Calculated properties

Calculations on Ta at the Σ3 (110) twist grain boundary in bcc Mo (1.19 solute atoms per nm²) with r2SCAN (remark: this method missed its lab check; the solute's site lies off the boundary plane) yield a minimum segregation energy over all sites, relative to the most stable bulk Mo site (negative if bound) of 0.06 eV.
Calculations on TiCp(NH)Cl3 adsorbed on N/Ti-terminated TiN(100) with rev-vdW-DF2 yield a shortest bond from adsorbate Ti to surface Ti of 3.37 angstrom, a minimum bond length from adsorbed-species chlorine to surface titanium of 2.49 angstrom, a minimum bond length from adsorbed-species nitrogen to surface titanium of 2.04 angstrom, a length of the longest Ti-C bond within the adsorbed species of 2.41 angstrom, a maximum C-C bond length within the adsorbate of 1.42 angstrom and a length of the longest Ti-Cl bond within the adsorbed species of 2.60 angstrom.
Calculations on the isolated neutral Zn–Pd diatomic system (lowest electronic state obtained, classical binary collision, repulsive part of the potential only, zinc on palladium at rest, incident energy in the lab frame) with scalar-relativistic r2SCAN (remark: not checked against measurements) yield a nuclear contribution to the stopping cross section at 161 eV of 323 eV Å², a nuclear contribution to the stopping cross section at 484 eV of 612 eV Å², a nuclear contribution to the stopping cross section at 1614 eV of 1110 eV Å² and a nuclear contribution to the stopping cross section at 4843 eV of 1810 eV Å².
Calculations on the reaction CCHCHCO* → CCCHCO* + H* on W(110) with RPBE//rev-vdW-DF2 yield a forward barrier E$_{a}$,fwd, referenced to the adsorbed reactant of 1.16 eV.
With r2SCAN, we obtain for an O atom (bonded to 2 In and 1 Zn; 3.32 Å from the defect) at an O vacancy holding one H (charge -1; as H on metal; the missing O was bonded to 4 In; nearest metals In at 1.9 Å, In at 2.0 Å, In at 2.5 Å, In at 2.7 Å and Ga at 3.6 Å) in a-InGaZnO$_{4}$ (low density, 5.53 g/cc) (remark: not checked against measurements; a learned potential made the glass; metals trap two of the electrons, and in HSE06 such forms are almost never as stable as charge +1; includes a lasting rearrangement of the glass; without the cell's charged background, about 0.2 eV higher per unit of positive charge; with the core hole its sign may differ) an O 1s binding energy shift in the initial-state approximation, relative to the O mean in the pristine film of -0.46 eV and an initial-state O 1s core-level binding energy shift relative to the same atom in the defect-free structure of -0.21 eV.
Calculations on the gas-phase ion-pair formation e⁻ + SiH3(OtBu) → SiH3⁻ + OtBu⁺ (rearranged) + e⁻ with ωB97M-V//ωB97X-D3(BJ) (remark: not checked against measurements) yield a thermodynamic energy threshold E$_{thr}$ at 0 K of 9.14 eV.
With rev-vdW-DF2, we obtain for the band of the Si-Si stretch of SiH3 bonded to Si (mixed with the motion of the slab's own bonds; one mode per cell) at the reacting site after the step SiH4(g) → SiH3* + H* (at the two atoms of one dimer (bare Si and bare Si)) on silicon (001) (clean, 2x1 reconstruction) (cell area 2.4 nm²) (remark: not checked against measurements; the product may have lower forms) a surface-normal component of the infrared intensity per cell of 0.2 km/mol.
Calculations on the reaction NH3* → NH2* + H* on Ru(0001) precovered with 2.0 tmm per nm² (1.02 nm² cell, tmm: trimethylenemethane) with harmonic transition-state theory on r2SCAN+rVV10//rev-vdW-DF2 (remark: the same calculation in rev-vdW-DF2 missed its lab check on clean surfaces' barriers; any barrier to entering the layer is left out) yield a log₁₀ of the reaction probability per gas-surface collision at 300 °C, without blocking by the layer of -3.6.
Calculations on SiHCl$_{2}$(ads) → SiHCl(ads) + Cl(ads) on hexagonal MoSi$_{2}$(10$\bar{1}$1) (Si termination) with harmonic transition-state theory on RPBE//rev-vdW-DF2 yield a log10(k$_{1}$/s⁻¹), forward step, T = 200 °C of 11.4, a log10(k$_{1}$/s⁻¹), forward step, T = 300 °C of 11.5, a log10(k$_{1}$/s⁻¹), forward step, T = 400 °C of 11.6 and a log10 of the reverse rate coefficient in s⁻¹ per surface site at 300 °C, for unit coverages of the reacting species of 7.0.
Calculations on the gas-phase ion-pair formation e⁻ + PH(NHMe)2 → P(NHMe)2⁺ + H⁻ + e⁻ with CCSD(T)//ωB97X-D3(BJ) (remark: not checked against measurements) yield a thermodynamic energy threshold E$_{thr}$ at 0 K of 8.10 eV.
Calculations on the reaction cyclo[C(CH2CH3)(SiCl2)CHCHCHCH]* → cyclo[C(CH2CH3)(SiCl)CHCHCHCH]* + Cl* on Ni-terminated δ-Ni2Si(100) (axes b < a < c) with optB88-vdW//rev-vdW-DF2 (remark: not checked against measurements) yield a ΔE of reaction with adsorbates at infinite separation of 0.04 eV.
Calculations on the gas-phase ion-pair formation e⁻ + SiMeBr3 → SiBr3⁻ + CH3⁺ + e⁻ with ωB97M-V//ωB97X-D3(BJ) (remark: not checked against measurements) yield a thermodynamic energy threshold E$_{thr}$ at 0 K of 10.44 eV.
Calculations on gaseous Pd(PF3)3 (name: tris(trifluorophosphine)palladium) with binary-encounter-Bethe (BEB) theory on Hartree-Fock orbitals with an ωB97M-V threshold (remark: not checked against measurements; Hartree-Fock's electronic state may differ from DFT's) yield an electron-impact TICS at 10 eV of 0.0699 Å², an electron-impact TICS at 12 eV of 0.493 Å², an electron-impact TICS at 15 eV of 1.41 Å², an electron-impact TICS at 20 eV of 3.34 Å², an electron-impact TICS at 30 eV of 8.98 Å² and an electron-impact TICS at 50 eV of 15.5 Å².
With RPBE ΔSCF on r2SCAN+rVV10 geometries, we obtain for a surface Ti atom (bonded to H and 8 Si; level with the adsorbate-free surface's top heavy atom) beside reacted HBr (split into Br (on Ti) and H (on Si and Ti)) on bare C54-TiSi2(001) (coverage 0.64 per nm²) (remark: its lab check passed, but had no case like this; the thin slab distorts; the surface is metastable, as it has a lower form; other products may be lower) a Ti 2p3/2 CLS relative to the substrate component of 0.47 eV.
Calculations on the gas-phase reaction Hf(OMe)3(OiPr) → Hf(OMe)2(OiPr) + OMe with a collision-limit estimate on CCSD(T)//PBE0-D3(BJ) (remark: not checked against measurements) yield a log10(k∞,max/s⁻¹) at 200 °C of -34.8, a log10(k∞,max/s⁻¹) at 300 °C of -25.2 and a log10(k∞,max/s⁻¹) at 400 °C of -18.4.
With r2SCAN with HSE06 band edges, we obtain for the point defect In$_{B}$ in c-boron phosphide (chemical potentials referenced to the elemental phases) (remark: not converged with the cell's size; not checked against measurements) a formation energy (E$_{F}$ = E$_{g}$/2) of 4.63 eV and a preferred defect charge q with the electron chemical potential at mid-gap of 0.00 e.
With r2SCAN on r2SCAN+rVV10 geometries, we obtain for a surface N atom (bonded to N and 3 Si; 2.5 Å below the adsorbate-free surface's top heavy atom) beside reacted XeF2 (split into Xe (with no bond to the surface) and 2 × F (on Si)) on a-Si$_{3}$N$_{4}$ with 4.3 NH$_{2}$/nm² and 4.3 NH/nm² (coverage = 0.86/nm2) (remark: one small patch, and a learned potential made the glass; the surface is metastable, as it has a lower form; other products may be lower) an atoms-in-molecules (AIM) charge on N in the ground state of -1.56 e and a Bader atomic charge q(N) in the core-hole final state, hole charge counted of -1.27 e.
With RPBE-D3//r2SCAN+rVV10, we obtain for clean monoclinic ZrO$_{2}$($\bar{1}$11) substrate after SiH$_{2}$Cl$_{2}$ adsorption (adsorbed without dissociation, 0.75/nm²) (remark: not checked against measurements; at best metastable, as a reacted form is lower in r2SCAN+rVV10) an adsorption energy (negative if bound) of -1.02 eV.
With r2SCAN+rVV10 with its own Born charges and ε∞, we obtain for SrTiO$_{3}$ with the perovskite structure ((001) film clamped to the lattice of SrVO3, space group I4cm, pseudocubic axes a ≤ b, single domain at 0 K and fixed strain) (remark: this method missed its lab check; the cell is polar, so this may be a frozen ferroelectric's response; omits the quantum motion that keeps real SrTiO3 non-polar) a total (electronic + ionic) dielectric constant along a of 98.1, a static ε$_{r}$ along b of 98.1 and a static relative permittivity along the c axis of 54.6.
With ωB97M-V//PBE0-D3(BJ), we obtain for the gas-phase reaction LaCl3 → LaCl2 + Cl (remark: not checked against measurements) a BDE at 298 K of 527.1 kJ/mol, a free energy change ΔG for the reaction at 298 K, 1 bar of 490 kJ/mol, a free energy change ΔG for the reaction at 500 K, 1 bar of 463 kJ/mol and a free energy change ΔG for the reaction at 700 K, 1 bar of 436 kJ/mol.
Calculations on a C atom (in CO; bonded to O, and to Co of the surface) of reacted Co(CO)3(NO) (split into C2CoNO3 (on Co and Si) and CO (on Co)) on bare CoSi2(111), ending in a Si-Co-Si trilayer (coverage 0.91 per nm²) with RPBE ΔSCF on r2SCAN+rVV10 geometries (remark: not checked against measurements; other products may be lower) yield a carbon 1s binding energy plus the work function of the adsorbate-free surface, relative to the 1s binding energy of carbon bonded to oxygen and cobalt in Co(CO)$_{3}$(NO) vapor of -2.62 eV.
With transition-state theory on HSE06-D3(BJ)//r2SCAN+rVV10, we obtain for the reaction [C2F3O2]* + HfCl4 → Cl* + [C2F3O2]HfCl3* at a full inhibitor layer of CF3COOH (bound by CF3COOH + OH* → C2O2F3* + H2O; 4.2 per nm²), less one molecule per cell, on amorphous HfO$_{2}$ surface with an OH density of 6.7 nm⁻² (1.19 nm² supercell, gas pressure 10 Pa) (remark: not checked against measurements; an unconfirmed saddle; one patch of a glass that a learned potential made; the product can fall back, so it assumes a further step that takes 1 s; with estimated vibrations) a log10 of the net turnover frequency in s⁻¹ at 150 °C, neglecting competing reactions of -8.3, a log10 of the net turnover frequency in s⁻¹ at 250 °C, neglecting competing reactions of -9.5 and a log10 of the net turnover frequency in s⁻¹ at 350 °C, neglecting competing reactions of -10.2.
With RPBE-D3//r2SCAN+rVV10, we obtain for InMe3 adsorbed on α-cristobalite SiO2(101) with 4.9 Si-CH3 per nm² (adsorbed without dissociation, 0.61/nm²) (remark: not checked against measurements) an adsorption energy (negative if bound) of -0.53 eV.
With HSE06-D3(BJ)//r2SCAN+rVV10 with a ωB97M-V cluster correction, we obtain for the etch step (*Ge)2(*GeCl)GeCl + H2O(g) + H2O(g) → (*Ge)2(*GeCl)Ge(OH) + HCl(g) + H2O(g) (H2O replacing Cl, with a second H2O as the proton's relay) on (2×1) Ge(100) with one chlorine atom chemisorbed on each atom of the surface dimers (1.28 nm² surface cell) (remark: r2SCAN+rVV10 missed its lab check on barriers; a higher saddle may lie on the way; a lower path may exist; the saddle may be that of another motion) an activation energy E$_{a}$ with respect to the adsorbed reactant state of 1.06 eV, a TS energy relative to isolated reactants of 0.08 eV, a reverse barrier from an intermediate of 0.12 eV and an overall reaction barrier, taken as the greatest climb from any state to a later one on the energy profile including desorption of 1.55 eV.
With HISS, we obtain for missing O atom with 2 F atoms added, near the boundary of amorphous HfO$_{2}$ on amorphous InGa$_{3}$Zn$_{2}$O$_{8}$ (distance from interface 1 into the amorphous HfO$_{2}$: 2.0 Å) (remark: one site in one model; includes a wider rearrangement of the stack; the same calculation in HSE06 missed its lab check) a +2/0 trap level above the valence band edge of amorphous InGa$_{3}$Zn$_{2}$O$_{8}$ of 2.26 eV.
With r2SCAN, we obtain for substitutional Ga on the Al site at the [001](110) unstable stacking fault in ruthenium aluminide (space group #221) (remark: this method probably overstates the magnetism) a Bader charge of Ga at the site nearest the fault plane of 0.35 e, a nearest-neighbour distance of Ga at the site closest to the fault plane of 2.438 angstrom, a Bader charge of Ga far from the fault of 0.45 e and a distance between Ga and its closest neighboring atom, far from the fault of 2.575 angstrom.
Calculations on Ti–ligand bond scission in Ti(CH$_{3}$C(CH$_{2}$)CH$_{3}$)Br$_{3}$* giving TiBr$_{3}$* + CH$_{3}$C(CH$_{2}$)CH$_{3}$* over Al-terminated Al$_{3}$Ti(110) with harmonic transition-state theory on optB88-vdW//rev-vdW-DF2 (remark: the same calculation in rev-vdW-DF2 missed its lab check on barriers) yield a log10(k$_{1}$/s⁻¹), forward step, T = 200 °C of 8.5, a log10(k$_{1}$/s⁻¹), forward step, T = 300 °C of 9.3 and a log10(k$_{1}$/s⁻¹), forward step, T = 400 °C of 9.9.
With PBEsol ΔSCF on r2SCAN geometries, we obtain for the point defect P$_{Ga}$ in zinc-blende gallium arsenide (charge +2, atom: As with 1 P at 2.38 Å and 3 Ga at 2.53 Å, 2.4 Å from the defect) (remark: such values missed their lab check; one k-point can split like atoms by about 0.3 eV; less sure, as charge may have moved towards the hole) an As 3d binding energy shift with respect to the pristine bulk of 1.03 eV.
Calculations on the decomposition step of surface-bound cyclic C(CH$_{3}$)CH$_{2}$CH$_{2}$CH$_{2}$CH$_{2}$ to cyclic C(CH$_{3}$)CH$_{2}$CH$_{2}$CH$_{2}$CH plus adsorbed H on Al/Sc-terminated Al$_{3}$Sc(111) with harmonic transition-state theory on optB88-vdW//rev-vdW-DF2 (remark: the same calculation in rev-vdW-DF2 missed its lab check on barriers) yield a log10(k$_{1}$/s⁻¹), forward step, T = 200 °C of 8.8, a log10(k$_{1}$/s⁻¹), forward step, T = 300 °C of 9.6, a log10(k$_{1}$/s⁻¹), forward step, T = 400 °C of 10.2 and a log10 of the reverse rate coefficient in s⁻¹ per surface site at 300 °C, for unit coverages of the reacting species of 6.1.
With LAK on r2SCAN geometries, we obtain for a Zn atom (bonded to 3 O; to 4 O without the defect; 2.38 Å from the defect) at an O vacancy (charge +2; the missing O was bonded to 1 Ga and 2 Zn; nearest metals Zn at 2.4 Å, Ga at 2.5 Å, Zn at 2.7 Å, Zn at 3.0 Å and Zn at 3.4 Å) in amorphous indium gallium zinc oxide with an atomic ratio of In:Ga:Zn = 5:1:3 (remark: such values missed their lab check; a learned potential made the glass; includes a lasting rearrangement of the glass) a nuclear quadrupole coupling constant C_Q of ⁶⁷Zn of 57.6 MHz.
Calculations on the elementary step Al(C$_{2}$H$_{5}$)$_{3}$F* → Al(C$_{2}$H$_{5}$)$_{3}$* + F* at the Al/Rh-terminated (110) surface of RhAl with rev-vdW-DF2 (remark: this method missed its lab check; a bond is so stretched that an adsorbate may be little more than its pieces; the top lies below the separated reactants or products) yield a forward barrier E$_{a}$,fwd, referenced to the adsorbed reactant of 0.47 eV.
With RPBE//rev-vdW-DF2, we obtain for B adatom layer on the (111) face of platinum (surface cell area 1.29 nm²) (remark: the surface itself rearranges; lies above a mixture of thinner and denser layers in rev-vdW-DF2; may be far too high, as forms that rebuild the surface were set aside) a mean energy of formation per adsorbate from BH$_{3}$(g) and H$_{2}$(g) at 11.7 per nm² of -1.19 eV and a mean energy of formation per adsorbate from BH$_{3}$(g) and H$_{2}$(g) at 16.3 per nm² of -1.02 eV.